DFT results

ωB97M-V/C-PCM//B3LYP-D4 gives Si–O bond cleavage in Si(OSiH3)2(OH)-OSiH3 (a cluster model of SiO2) by HCl in aqueous solution (with 3 extra waters treated explicitly, 1 mol L⁻¹ preassembled etchant, via an associative path other than the lowest path identified) (remark: this method missed its lab check) a free energy of activation ΔG_act (25 °C, max. rise from reactants or any prior minimum) of 88.5 kJ/mol. DLPNO-CCSD(T)/CBS//B3LYP-D4 plus ωB97M-V/SMD solvation gives Si nitride Si-N bond cleavage by NH2O⁻ (SiF3-NHSiH3 cluster, aqueous phase) (1 M etchant, 3 more waters treated explicitly, associative channel) (remark: this method missed its lab check; ωB97M-V's Si-N barriers are far below those from measured etch rates) a free energy of activation ΔG_act (25 °C, max. rise from reactants or any prior minimum) of 44.3 kJ/mol and a log10(k_Eyring/s⁻¹) per bond at 25 °C with 1 mol/L etchant of 5.0. ωB97M-V/SMD//B3LYP-D4 predicts that the H3PO4-assisted Si(NH2)3-NH2 + H2O reaction (aqueous Si–N cleavage, silicon nitride cluster model) (explicit solvation by 3 further H2O, 1 mol dm⁻³ etchant, associative mechanism as an alternative to the lowest route found) (remark: this method missed its lab check; ωB97M-V's Si-N barriers are far below those from measured etch rates) has a free energy of activation ΔG_act (25 °C, max. rise from reactants or any prior minimum) of 38.7 kJ/mol. r²SCAN-D4/SMD//B3LYP-D4 predicts that the aqueous cleavage of the Si-O bond of Si(OH)3-OAl(OH)3⁻ (a cluster model of a silicate of Al) by H3PO4 (3 further explicit waters, etchant at 1 mol/L, associative path) (remark: this method missed its lab check; the metal has fewer neighbors than in many solids, so may react far more easily than its film; the metal may hold too few waters; forms with a further bridge, which can be much lower, were left out) has a free energy of activation ΔG_act (25 °C, max. rise from reactants or any prior minimum) of 78.6 kJ/mol and a log10(k_Eyring/s⁻¹) per bond at 25 °C with 1 mol/L etchant of -1.0.